Calculated properties

compound; space group; system; theory; remark; result
ZrRuFeSn; P4_2/mmc, tetragonal; -; SevenNet-l3i5 (machine-learned potential); -; volume 16 Å3/atom
CS14; R-3m, rhombohedral; P = 6 GPa; r²SCAN0; -; computed E_gap 4.0 eV
WSBr4; P-1; at 2 GPa; r²SCAN+D3(BJ); -; electron effective mass 2.35 m0
Cu2TeS; Cmc2_1, orthorhombic; -; r2SCAN meta-GGA; -; volume 21 Å3/atom
B5Al2Sb7; I-4m2, tetragonal; -; r2SCAN meta-GGA; -; E_f 0.3 eV atom⁻¹
Co5Pt4; I4/mmm, tetragonal; -; EAM (force field); without LO-TO splitting; highest optical phonon frequency at Γ 249 cm-1
TiSn2NbTe8; P3m1, trigonal; -; optB88-vdW; -; computed E_gap 0.0 eV
MnCoNi2; Pmmm, orthorhombic; ε_biax = +1.5% in the (001) plane, all other strains zero; DFT (PBEsol); -; computed E_gap 0.0 eV